## Cu9Ge (space group C2)
r2SCAN meta-GGA results
ρ: 9.09 g/cm^3
decomposition energy (negative if stable): 2 meV/atom
cohesive energy: 3.89 eV atom⁻¹
N(E_F): 0.25 per eV per atom

## Cu2IBr (space group P3m1)
r2SCAN meta-GGA results
ρ: 5.48 g/cm^3
decomposition energy (negative if stable): 38 meV/atom
cohesive energy: 2.85 eV atom⁻¹

## MoS3 (space group P1)
r2SCAN+rVV10 results
ρ: 3.76 g/cm^3
decomposition energy (negative if stable): 16 meV/atom
cohesive energy: 4.54 eV atom⁻¹

## Fe3Ti5C (space group P4/mmm)
r2SCAN meta-GGA results
ρ: 5.91 g/cm^3
decomposition energy (negative if stable): 44 meV/atom
cohesive energy: 5.36 eV atom⁻¹
N(E_F): 0.52 per eV per atom

## TiPb2O3 (space group Pm)
r2SCAN+U+rVV10 results
ρ: 8.52 g/cm^3
decomposition energy (negative if stable): 117 meV/atom
N(E_F): 0.10 per eV per atom

## InHg6AgSi4O4F24 (space group P1)
r2SCAN meta-GGA results
ρ: 7.05 g/cm^3
decomposition energy (negative if stable): 45 meV/atom
cohesive energy: 3.82 eV atom⁻¹

## SnCuTi2 (space group I4/mmm), no spin
r2SCAN meta-GGA results
ρ: 7.04 g/cm^3
cohesive energy: 4.39 eV atom⁻¹
N(E_F): 0.914 per eV per atom

## CuBO2 (space group I-42d)
r2SCAN meta-GGA results
ρ: 5.51 g/cm^3
decomposition energy (negative if stable): 232 meV/atom
cohesive energy: 5.54 eV atom⁻¹

## Hf2Zr2Mo3Mn5 (space group P-6m2)
r2SCAN meta-GGA results
ρ: 8.96 g/cm^3
decomposition energy (negative if stable): 15 meV/atom
cohesive energy: 4.92 eV atom⁻¹
N(E_F): 0.80 per eV per atom

## AlFeLiH6 (space group P31c)
r2SCAN meta-GGA results
ρ: 2.29 g/cm^3
decomposition energy (negative if stable): -44 meV/atom
cohesive energy: 2.88 eV atom⁻¹

## TaCo2O6 (space group P-31m)
r2SCAN meta-GGA results
ρ: 7.72 g/cm^3
decomposition energy (negative if stable): 51 meV/atom
cohesive energy: 5.72 eV atom⁻¹
N(E_F): 0.56 per eV per atom

## MoBi2O6 (space group Cmce)
r2SCAN meta-GGA results
ρ: 8.41 g/cm^3
decomposition energy (negative if stable): 57 meV/atom
cohesive energy: 4.69 eV atom⁻¹
experimental value: MoBi2O6 (γ, Pca21): density = 8.26 g/cm³ (observed density)

## MgAl2Se4 (space group P-42m)
r2SCAN+rVV10 results
ρ: 3.75 g/cm^3
decomposition energy (negative if stable): 18 meV/atom
cohesive energy: 4.01 eV atom⁻¹

## GeSbBr8 (space group P-1)
r2SCAN+rVV10 results
ρ: 4.03 g/cm^3
decomposition energy (negative if stable): 17 meV/atom
cohesive energy: 2.45 eV atom⁻¹

## WY2BaTe6 (space group P6_3/m)
r2SCAN meta-GGA results
ρ: 5.56 g/cm^3
decomposition energy (negative if stable): 170 meV/atom
cohesive energy: 4.35 eV atom⁻¹
N(E_F): 0.23 per eV per atom

## Cu5Si2 (space group P2_1/m)
r2SCAN meta-GGA results
ρ: 7.57 g/cm^3
decomposition energy (negative if stable): 48 meV/atom
cohesive energy: 4.14 eV atom⁻¹
N(E_F): 0.22 per eV per atom

## BiP2O6F (space group P-1)
r2SCAN+rVV10 results
ρ: 4.38 g/cm^3
decomposition energy (negative if stable): 11 meV/atom
cohesive energy: 5.02 eV atom⁻¹

## OsCr2KO6 (space group P6_322)
r2SCAN+U results
ρ: 4.81 g/cm^3
decomposition energy (negative if stable): 45 meV/atom

## MgPd2 (space group Pnma)
r2SCAN meta-GGA results
ρ: 8.59 g/cm^3
decomposition energy (negative if stable): -12 meV/atom
cohesive energy: 3.89 eV atom⁻¹
N(E_F): 0.20 per eV per atom

## Nb2TiO6 (space group P4_2/mnm)
r2SCAN+U+rVV10 results
ρ: 5.28 g/cm^3
N(E_F): 0.261 per eV per atom

## Ni4Bi2S (space group Cmcm)
r2SCAN+rVV10 results
ρ: 9.15 g/cm^3
decomposition energy (negative if stable): 117 meV/atom
cohesive energy: 4.03 eV atom⁻¹
N(E_F): 0.61 per eV per atom

## Sr2NiGa5Si (space group P63/mmc)
r2SCAN meta-GGA results
ρ: 5.26 g/cm^3
decomposition energy (negative if stable): 202 meV/atom
cohesive energy: 3.35 eV atom⁻¹
N(E_F): 0.36 per eV per atom

## VFeZnO4 (space group Imma)
r2SCAN+U results
ρ: 5.25 g/cm^3
decomposition energy (negative if stable): -4 meV/atom

## Hf2S5 (space group C2/m)
r2SCAN+rVV10 results
ρ: 5.47 g/cm^3
decomposition energy (negative if stable): 18 meV/atom
cohesive energy: 5.66 eV atom⁻¹

## ZnSi2Bi2 (space group P1)
r2SCAN+rVV10 results
ρ: 7.06 g/cm^3
decomposition energy (negative if stable): 69 meV/atom
cohesive energy: 3.21 eV atom⁻¹
N(E_F): 0.15 per eV per atom

## Sn3InAuCs4 (space group Cc)
r2SCAN meta-GGA results
ρ: 5.08 g/cm^3
decomposition energy (negative if stable): -5 meV/atom
cohesive energy: 2.43 eV atom⁻¹

## MgRu2O6 (space group P42/mnm)
r2SCAN meta-GGA results
ρ: 5.60 g/cm^3
decomposition energy (negative if stable): -67 meV/atom
cohesive energy: 5.01 eV atom⁻¹

## NbO4SeF (space group P2_1/m)
r2SCAN+rVV10 results
ρ: 4.17 g/cm^3
decomposition energy (negative if stable): 9 meV/atom
cohesive energy: 5.20 eV atom⁻¹

## W2RhZn (space group P4/nmm)
r2SCAN meta-GGA results
ρ: 15.03 g/cm^3
decomposition energy (negative if stable): 165 meV/atom
cohesive energy: 5.79 eV atom⁻¹
N(E_F): 0.74 per eV per atom

## TiGeO3 (space group R-3)
r2SCAN+rVV10 results
ρ: 4.06 g/cm^3
decomposition energy (negative if stable): 115 meV/atom
cohesive energy: 5.99 eV atom⁻¹

## Os2Ca2O7 (space group Imm2)
r2SCAN meta-GGA results
ρ: 7.03 g/cm^3
decomposition energy (negative if stable): -34 meV/atom
cohesive energy: 5.68 eV atom⁻¹

## HfPdBi2O6 (space group P2_1/c)
r2SCAN+rVV10 results
ρ: 9.68 g/cm^3
decomposition energy (negative if stable): 48 meV/atom
cohesive energy: 5.25 eV atom⁻¹